Calculated properties

Sc6Co7Al16 in Fm-3m was studied in r²SCAN, where its compression modulus equals 131 GPa.
Mg₂Ni₆B in Fm3̄m was studied in r²SCAN, where its compression modulus equals 166 GPa.
Within r²SCAN, BiAlIrO₆ in P3̄1c is found to have a compression modulus of 139 GPa.
Within r²SCAN+rVV10, ReNClF₅ in P2₁/m is found to have a compression modulus of 16 GPa.
Within r²SCAN, Th(SO₄)(OH)₂ in Pnma is found to have a compression modulus of 53 GPa.
Sc2HfN3 in P-3m1 was studied in r²SCAN, where its compression modulus equals 232 GPa.
Within r²SCAN, ThRu₂B₂ in Fddd is found to have a compression modulus of 203 GPa.
Within r²SCAN, Nb₂P₄O₁₅ in P2₁ is found to have a compression modulus of 40 GPa.